Simulation summary

Within ωB97X-D3(BJ), the gas-phase reaction Ta(CH₃O)₄(NH₂) + NH₃ → Ta(CH₃O)₃(NH₂)₂ + CH₃OH is found to have a 298 K reaction entropy at 1 bar of 9.4 J/(mol K) and a ΔZPE of reaction of 1.3 kJ/mol.
a shorted capacitor of polar (Pca21) ZrO2 (001) between Ti-ended TiN(111) electrodes (8 cation planes thick, rock-salt TiN strained to fit the film, abrupt single-domain model, polarization counted from cubic fluorite, with 1 O removed for each outermost cation at its top interface, polarized toward the top interface) was studied in LDA on r²SCAN+rVV10 geometries (remark: not checked against measurements; a band edge is near the Fermi level in r2SCAN+rVV10, so carriers may spill into the film; the film became distorted at an interface), where its out-of-plane electric field E_film (negative if opposed to the polarization P) equals -3.1 MV/cm.
a substitutional silicon defect (Si_C) near the SiO₂-on-SiC interface (4H polytype, (112̄0) plane) (2.0 Å into the 4H-SiC from interface 1, at a site bonded to 4 Si) was studied in HSE06 (remark: one site in one model; one charge is only metastable; includes a wider rearrangement of the stack; this method missed its lab check), where its ε_vert(-2 → -1) − E_VBM of 4H-SiC equals 2.84 eV, its relaxation energy after the vertical transition from charge -2 to -1 equals 0.61 eV and its configuration coordinate displacement ΔQ for the -1/-2 transition equals 1.8 amu^½ Å.
Within RPBE//r²SCAN+rVV10, the reaction NH2* + H2O2 → OOH* + NH3 (surface group's replacement) on AlN (101̄0) facet with one Al–NH₂ bond per top Al and one N–H bond per top N (0.93 nm² cell) (remark: not checked against measurements; includes a rearrangement after desorption; other bonds change too) is found to have an E_des of the gas-phase product of -1.47 eV.
Within r2SCAN, Mo-doped Zn₂SnO₄ (P₄₁₂₂), 25% Mo_Sn, 3.1×10²¹ cm⁻³ (periodic array of neutral dopants, at the undoped r2SCAN lattice, no spin-orbit coupling) (remark: not checked against measurements) is found to have a calculated mean energy of the majority-spin in-gap impurity band above the valence band maximum of 1.79 eV, a calculated E_bottom(in-gap impurity band, majority spin) − EV of 1.63 eV, a calculated energy from the top of the valence band to the top of the majority-spin impurity band within the bandgap of 1.93 eV, a fractional occupation of the majority-spin impurity band in the band gap of 100 %, a fraction of the majority-spin in-gap impurity band localized on Mo of 73 % and a combined contribution of the sites adjacent to the Mo dopant to the spin-majority defect band in the gap of 16 %.
F on N's site next to Li on Ga's site in wurtzite GaN [P63mc] (charge +1, spin 1/2, about Cs symmetry) was studied in HSE06, where its spin population summed over all F atoms equals 0.00 electrons, its spin population summed over all Ga atoms equals -0.02 electrons, its spin population summed over all Li atoms equals 0.03 electrons and its spin population summed over all N atoms equals 0.99 electrons.
Within r2SCAN, RuO₂ [No. 136] (rutile-type structure, in shear on (010) along [001], other stresses relaxed) (remark: run without spin, though a magnetic state lies lower at the highest stress) is found to have a lowest phonon frequency on a small supercell's q-grid at shear strain γ = 17.5% (zone-center acoustic modes omitted, negative for an unstable mode) of 1.76 THz and a lowest phonon frequency on a small supercell's q-grid at shear strain γ = 24.5% (zone-center acoustic modes omitted, negative for an unstable mode) of 1.84 THz.
bulk BP (F-43m) in which 1.56% of the phosphorus sites are occupied by silicon (impurity density 6.7×10²⁰ cm⁻³) (periodic array of neutral dopants, at the undoped r2SCAN lattice, no spin-orbit coupling) was studied in r2SCAN (remark: the same calculation in HSE06 missed its lab check), where its calculated ΔEg on doping (host-like band edges) equals -0.071 eV.
Within r²SCAN-D4//ωB97X-D3(BJ), the reactant complex of the gas-phase abstraction Cu(Me-amd) + Cl → Cu(CH3NC(CH2)NCH3) + HCl (doublet; Me-amd: N,N'-dimethylacetamidinate) (remark: not checked against measurements) is found to have a ΔH_298 with respect to the isolated reactants of -376.7 kJ/mol.
Within optB88-vdW//rev-vdW-DF2, SiHCl₂ on Mo₃Si(110) with Si termination and an Br precoverage of 7.4 per nm² (1.35 nm² cell) (remark: the same calculation in rev-vdW-DF2 missed its lab check on clean surfaces; an adsorbed state may be short-lived) is found to have an E_form (ref. HCl(g), SiH₄(g), H₂(g)) of -0.88 eV and a coverage-induced change in adsorption energy from the clean surface (positive if weaker) of 1.96 eV.
Within ωB97M-V/SMD//B3LYP-D4 with 12 explicit outer waters, [Ce(C₅HF₆O₂)(H₂O)₆]²⁺ dissolved in water (square antiprismatic, doublet, ligand bound by 2 carbonyl O; ligand, in any protonation state: hexafluoroacetylacetonate) is found to have a combined IAO charge of all outer-sphere H2O molecules of 0.60 e.
Within r²SCAN on HSE06 geometries, the fluorine-sulfur pair (F_O–S_O) in alpha-quartz SiO₂ [No. 154] (charge 0, spin 1/2, about C1 symmetry, nucleus: O with 2 Si at 1.62 to 1.64 Å, 1.64 Å from the atom with the most spin) (remark: this charge is never the stable one; in a test radical the isotropic part was over 25% off the all-electron value) is found to have a Fermi contact hyperfine coupling a_iso of ¹⁷O of -39.5 MHz and an electron–nuclear dipolar coupling constant T for ¹⁷O (A∥ = A_iso + 2T) of -10.8 MHz.
Within HSE06 on r²SCAN geometries, an H atom (of a hydroxyl; nearest O at 0.971 and 1.92 Å; its O has Zn at 1.97 Å (which has 4 O), Zn at 1.98 Å (4 O), Zn at 2.46 Å (5 O)) at interstitial H (charge +1; as a hydroxyl; nearest metals Zn at 2.3 Å, Zn at 2.3 Å, Zn at 2.5 Å, Zn at 2.6 Å and Zn at 2.6 Å) in amorphous Ga-Zn-O with Ga:Zn = 1:5 (remark: such values missed their lab check, which had only other elements; a learned potential made the glass) is found to have a ²H C_Q of 0.277 MHz and a η (EFG) of 0.06.
the cleavage of HI* to H* + I* on Ru(0001) with a preadsorbed O adlayer of areal density 11.8 nm⁻² (1.02 nm² cell) was studied in harmonic transition-state theory on rev-vdW-DF2 (remark: this method missed its lab check on clean surfaces' barriers; the saddle is mainly another motion than the bond's breaking), where its 200 °C forward rate constant, log10(k/s⁻¹) equals 11.2, its 300 °C forward rate constant, log10(k/s⁻¹) equals 11.5, its 400 °C forward rate constant, log10(k/s⁻¹) equals 11.8 and its log10 of the reverse rate constant in s⁻¹ at 300 °C, per site at unit coverages equals 5.5.
Within HSE06 ΔSCF, an O atom (bonded to 3 Hf at 2.00 to 2.22 Å; 2.8 Å from the defect's centre; 1.9 Å into the amorphous HfO2 from the interface) at an O vacancy (charge 0; 0.7 Å into the amorphous In3GaZn2O8 from the interface) in a stack of all-amorphous HfO₂-on-In₃GaZn₂O₈ stack (remark: atoms' shifts narrowly missed their lab check; one small model of the interface) is found to have an O 1s BE shift (reference: mean peak position inside the amorphous HfO₂, defect absent) of 0.28 eV.
the gas-phase protolysis AlHF2 + H2 → AlH2F + HF was studied in collision-limit rate theory on ωB97M-V//ωB97X-D3(BJ) (remark: this method missed its lab check on rates; no saddle was found, and the real rate may be far lower), where its common logarithm of an upper bound on the high-pressure-limit reaction probability per collision at 100 °C equals -23.6, its common logarithm of an upper bound on the high-pressure-limit reaction probability per collision at 200 °C equals -18.6, its common logarithm of an upper bound on the high-pressure-limit reaction probability per collision at 300 °C equals -15.2 and its common logarithm of an upper bound on the high-pressure-limit reaction probability per collision at 400 °C equals -12.9.
Within LAK with a full core hole on r²SCAN geometries, an O atom (neighbours In at 2.13 Å (which has 6 O), In at 2.16 Å (6 O), In at 2.28 Å (6 O), In at 2.30 Å (6 O)) in amorphous phase of In-Ga-Zn-O with 10:1:1 cation stoichiometry (defect-free, quenched sample 6, 1 eV broadening, energy scale calibrated to ZnO's measured peak) (remark: such values missed their lab check; a learned potential made the glass) is found to have an oxygen K-edge photoabsorption onset (defined by σ reaching 0.25 Mb) of 531.43 eV, a centroid energy of the O K-edge absorption spectrum between 528 and 548 eV of 538.10 eV, a photon energy of the 1st of 3 absorption maxima at the oxygen K edge of 533.3 eV, an energy of the 2nd of 3 peaks in the O K-edge XANES of 538.0 eV and an oxygen K-edge NEXAFS peak position (3rd peak out of 3) of 540.0 eV.
an antipolar Pbca HfO₂ (210) slab in vacuum (8 cation layers) (indexed on a 10.0 × 5.2 × 5.0 Å cell, with 6 H2O taken up on each face per 73 Å² cell) was studied in r²SCAN+rVV10 (remark: not checked against measurements; sensitive to the arrangement of H; the k-mesh can miss a band edge), where its IP (average of both sides) equals 6.36 eV, its Eea averaged over the two sides equals 1.37 eV and its calculated energy band gap (counting any surface states) equals 4.98 eV.
Within G0W0@ωB97X-D3(BJ)//ωB97X-D3(BJ), gaseous MnCp(NH2) (name: amido(cyclopentadienyl)manganese) (remark: not checked against measurements) is found to have a vertical ionization energy from occupied level 7 (counted from the HOMO, degenerate levels as one) of 11.6 eV, a vertical ionization energy from occupied level 8 (counted from the HOMO, degenerate levels as one) of 11.7 eV, a vertical ionization energy from occupied level 9 (counted from the HOMO, degenerate levels as one) of 11.9 eV, a vertical ionization energy from occupied level 10 (counted from the HOMO, degenerate levels as one) of 12.1 eV, a vertical ionization energy from occupied level 11 (counted from the HOMO, degenerate levels as one) of 12.7 eV and a vertical ionization energy from occupied level 12 (counted from the HOMO, degenerate levels as one) of 13.1 eV.
An O atom (bonded to H and C, and to Al of the surface) of intact adsorbed acetic acid on pristine (11̄02) facet of α-phase Al₂O₃ (coverage 0.82 per nm²) was studied in r²SCAN+rVV10 (remark: at best metastable, as a reacted form is lower), where its r(O-H) equals 0.98 Å, its r(O-C) equals 1.55 Å, its bond length between adsorbate O and surface Al equals 1.89 Å and its height above the topmost non-hydrogen atom of the adsorbate-free surface equals 1.4 Å.
the reaction Cu(Me-amd)* → Cu* + Me-amd* on Al-terminated θ-CuAl2(001) precovered with 16.4 H per nm² (1.46 nm² cell, Me-amd: N,N'-dimethylacetamidinate) was studied in harmonic transition-state theory on r²SCAN+rVV10//rev-vdW-DF2 (remark: the same calculation in rev-vdW-DF2 missed its lab check on clean surfaces' barriers; the surface itself rearranges; the layer rearranges into a higher form than its reference, and a lower one may exist; an adsorbed state may be short-lived; it may split as it lands; the saddle has no imaginary mode on a rigid slab; the search may have missed a lower arrangement of the layer; may include a further rebuilding of the surface; may be too fast, as any rise to the separated fragments isn't counted), where its 200 °C forward rate constant, log10(k/s⁻¹) equals 11.6, its 300 °C forward rate constant, log10(k/s⁻¹) equals 11.8 and its 400 °C forward rate constant, log10(k/s⁻¹) equals 12.0.
An O atom (neighbours Ga at 1.89 Å (which has 4 O), Zn at 1.93 Å (3 O), In at 2.24 Å (5 O), In at 2.32 Å (5 O); 3.08 Å from the defect) at an O vacancy with one H 6.0 Å away (charge -1; as H on metal; the missing O was bonded to 1 In and 2 Ga; the metals nearest to the vacant site are In at 2.0 Å, Zn at 2.3 Å, Ga at 2.5 Å, Ga at 3.0 Å and In at 3.1 Å) in amorphous phase of In-Ga-Zn-O with 2:3:1 cation stoichiometry was studied in HSE06 ΔSCF on r²SCAN geometries (remark: not checked against measurements; a learned potential made the glass; it may ionize in a larger cell; metals trap two of the electrons, and in HSE06 such forms are almost never as stable as charge +1; without the cell's charged background, about 0.2 eV higher per unit of positive charge), where its core-electron binding energy shift ΔCEBE of O 1s from the O mean in the defect-free film equals 0.87 eV.
The scandium-carbon pair (Sc_Si–Cᵢ) in 4H-SiC (in its lowest form at each charge) was studied in HSE06 (remark: not checked against measurements), where its ε(+/0) − Ev equals 1.60 eV, its pressure coefficient of ε(+1/0) − EV equals 1 meV/GPa and its pressure coefficient of EC − ε(+1/0) equals 1 meV/GPa.
an O vacancy with added N near the interface of amorphous Al₂O₃ on β-Ga₂O₃(2̄01) (0.7 Å into the amorphous Al2O3 from interface 2) was studied in HISS (remark: one site in one model; not checked against measurements), where its dissociation energy for release of a free N atom, defect charge q = +1 in both initial and final states equals 3.48 eV, its dissociation energy for release of a free N atom, defect charge q = 0 in both initial and final states equals 5.19 eV and its binding energy (positive if bound) relative to a free N atom (Fermi level at the CBM of β-Ga2O3) equals 7.59 eV.
an isolated Co adatom on Cu(110) under 3% biaxial tensile strain was studied in PBEsol (remark: not checked against measurements; the adatom is metastable, as it's lower once it enters or rearranges the surface), where its minimum activation energy for surface diffusion by hopping equals 0.315 eV, its surface migration energy by the hopping mechanism, second easiest direction equals 1.566 eV and its exchange-mechanism migration barrier of the adatom at the surface equals 0.374 eV.
Within LDA, Eu-doped tetragonal (P42/nmc) ZrO₂ with Eu on 12.5% of cation sites and compensating vacancies on 3.12% of O sites (stress-free, one quasi-random Zr28Eu4O62 cell) (remark: not checked against measurements) is found to have a shortest lattice parameter of the pseudocubic cell of 5.082 Å, a middle pseudocubic lattice parameter of 5.087 Å and a longest edge of the pseudocubic cell of 5.104 Å.
Within optB88-vdW on rev-vdW-DF2 geometries, an ordered monolayer of the thiol C7H8S (R-SH → RS* + ½ H2, R = benzyl) on bare Ir(111) substrate (5.24 molecules per nm², 2 per cell) (remark: not checked against measurements; a thicker slab probably binds a little more strongly) is found to have a monolayer formation energy per molecule from the uncoated substrate and the vapor (negative values favorable) of -2.04 eV.
The etch step (*Ge)(*GeH)2Ge• + CF3I(g) → (*Ge)(*GeH)2GeI + CF3(g) (the dangling bond taking I from CF3I) on H/Ge(110) at a coverage of one H on every top-layer Ge atom (1.36 nm² cell) was studied in HSE06-D3(BJ)//r²SCAN+rVV10 with a ωB97M-V cluster correction (remark: r2SCAN+rVV10 missed its lab check on barriers; no saddle was found; semilocal DFT tends to lower or remove radicals' barriers; the barrier from the intact adsorbed state is unknown), where its largest forward energy span between any two states of the reaction profile, including desorption equals 0.12 eV.
the splitting of surface-bound MoOCl₄ into adsorbed MoOCl₃ and one chlorine adatom on the silicon-terminated (112) face of tetragonal MoSi₂ precovered with 5.6 iodine atoms per square nanometer (1.24 nm² cell) was studied in RPBE//rev-vdW-DF2 (remark: the surface itself rearranges; the layer rearranges into a higher form than its reference, and a lower one may exist; the search may have missed a lower arrangement of the layer; any barrier to entering the layer is left out), where its apparent activation barrier, referenced to the gas-phase reactant equals 0.84 eV.
Within r²SCAN on HSE06 geometries, Ru on Zr's site in monoclinic ZrO2 [P21/c] (charge 0, spin 1, about C1 symmetry, nucleus: Zr with 7 O at 2.05 to 2.26 Å, 3.17 Å from the atom with the most spin) (remark: hardly checked against measurements for such a metal; the isotropic part lacks core polarization; in a test radical the isotropic part was over 25% off the all-electron value) is found to have a ⁹¹Zr dipolar hyperfine term T (A∥ = a_iso + 2T) of -1.02 MHz.
A Cl atom (in Cl3Ti; bonded to Ti) of the adsorbed product of the step O-H* + TiCl4 → O-TiCl3* + HCl on hydroxyl-terminated hexagonal La₂O₃(0001) with a surface OH density of 10.0 nm⁻² (coverage 0.83 per nm²) was studied in r²SCAN on r²SCAN+rVV10 geometries (remark: one of several forms of this termination; the surface is metastable, as it has a lower form; the product may have lower forms; a little less sure, as it converged slowly), where its Bader charge on core-ionised Cl, counting the hole's positive charge equals 0.04 e and its Bader electron gain ΔN of the adsorbate in response to core ionization (overestimates the transferred charge) equals 0.26.
A substitutional bismuth impurity at the silicon site (Bi_Si) in β-Si₃N₄ (charge 0, spin 1/2, about Cs symmetry, nucleus: Si with 4 N at 1.69 to 1.76 Å, 1.69 Å from the atom with the most spin, mean of 2 alike) was studied in DD-PBE0 on HSE06 geometries (remark: this charge is never the stable one; the isotropic part lacks core polarization), where its ²⁹Si Fermi contact term equals 9.03 MHz and its ²⁹Si anisotropic HFCC A_aniso (A∥ = A_iso + 2A_aniso) equals -0.94 MHz.